Simulation summary

1. surface reaction NbI2_ads + H_ads → NbI_ads + HI_ads on Si-terminated NbSi2(10-12): r2SCAN+rVV10//rev-vdW-DF2 (remark: this method puts whole depositions too far uphill; the surface itself rearranges) reaction energy relative to isolated adsorbed species, without coadsorbate interactions 1.97 eV
2. gaseous TiI3, name: titanium triiodide: ωB97X-D3(BJ) center-to-ligand Ti-I separation 2.522 Å, I–Ti–I angle 120 °